Computed values

Nb5MoSn2 (P-4m2, No. 115) / r2SCAN / DOS within ~0.4 eV of EF: 0.947 states/eV per atom
YMnNiGe2 (I-4m2, No. 119) / LDA / DOS within ~0.2 eV of EF: 0.964 states/eV per atom / spin polarisation in the vicinity of the Fermi level: -4.18 % / largest single-site spin moment (m_max): 2.663 μ_B
Hf3RuZn2, (110) film, about 9 Å thick, with Mn for the outermost Ru / PBEsol / average nearest-neighbor distance: 2.707 angstrom / thickness between the outermost atoms: 6.932 angstrom / nearest-neighbour separation between a substitutional atom and the host film: 2.530 angstrom
TaPt2 (I4/mmm), (110) surface, 4.8 Å film / r²SCAN+SOC / work function Φ: 4.81 eV
CdZn2SSe2 (I-4m2, No. 119) / LDA / calculated Eg^dir: 0.979 eV
VNbMo2O10 (P4mm, No. 99), neutral O interstitial (O_i), 28-site supercell / PBEsol / DOS within ~0.4 eV of EF: 0.107 states/eV per atom / spin polarisation in the vicinity of the Fermi level: 34.58 % / total spin magnetic moment of the cell: 1.746 μ_B / largest single-site spin moment (m_max): 0.544 μ_B
WPO4F (C2/c, No. 15), neutral missing F atom (v_F), 28-site supercell / HSE06 / DOS within ~0.4 eV of EF: 0.185 states/eV per atom
Mg3Ga (P-6m2, No. 187), neutral H interstitial defect (H_i), 48-site supercell / PBEsol+D3(BJ) (remark: doubtful) / DOS within ~0.4 eV of EF: 0.414 states/eV per atom
SnSi2 (P2/m, No. 10), N-on-Si substitution (N_Si) (site 2 of 4), substitution level 1/16 / PET-OMat-S (machine-learned potential) / energy of substitution: 0.82 eV
UIrSi3 (I4mm, No. 107), neutral Si antisite on the Ir site (Si_Ir), 25-site supercell / PBEsol / DOS within ~0.4 eV of EF: 1.351 states/eV per atom / spin polarisation in the vicinity of the Fermi level: 54.02 % / total spin magnetic moment of the cell: 9.658 μ_B / largest single-site spin moment (m_max): 1.796 μ_B
cesium hexachloroplumbate(IV) (P-3m1, No. 164) / SevenNet-l3i5 (machine-learned potential) (remark: doubtful: it relaxed to a cell whose proportions differ from the given one's by over 8%) / softest optical mode frequency at q = 0 (negative if unstable): 24.74 cm-1
ZrTi4Co (P4/mmm, No. 123) / EAM (force field) (remark: doubtful: it relaxed to a cell whose proportions differ from the given one's by over 8%) / bulk elastic modulus: 108 GPa
germanium disulfide (Fdd2, No. 43), Ti-on-Ge substitution (Ti_Ge) (site 1 of 2), substitution level 1/12 / DD-RSH-CAM / calculated largest eigenvalue gap in the neighborhood of the Fermi level: 3.571 eV / calculated energy separation between the highest filled and lowest empty states: 3.571 eV; vs measured: undoped GeS2 (amorphous): optical gap = 3.15 eV
ScHfIrPd (F-43m, No. 216), neutral Hf antisite on the Ir site (Hf_Ir), 32-atom cell, chemical potentials of the pure elements / PET-MAD-S 1.6 (machine-learned potential) / defect formation energy: 3.22 eV
CrPtNi3 (C2/m, No. 12), (100) slab, 12.7 Å thick / r2SCAN / average nearest-neighbor distance: 2.407 angstrom / film thickness measured between the outermost atomic centers: 11.18 angstrom / shortest interatomic contact: 2.280 angstrom
V4Pd4AgAu3 (C2, No. 5) / PBEsol (remark: doubtful) / volume per atom: 14.6 Å³/atom